DFT results

## Lu + Ta system (two neutral atoms in free space), lowest of the calculated electronic states
scalar-relativistic r2SCAN results
highest occupied molecular orbital (HOMO) energy at r = 0.9 Å: -4.91 eV
highest occupied molecular orbital (HOMO) energy at r = 1 Å: -4.43 eV
highest occupied molecular orbital (HOMO) energy at r = 1.1 Å: -4.27 eV
highest occupied molecular orbital (HOMO) energy at r = 1.2 Å: -3.85 eV
highest occupied molecular orbital (HOMO) energy at r = 1.3 Å: -3.22 eV
highest occupied molecular orbital (HOMO) energy at r = 1.4 Å: -3.35 eV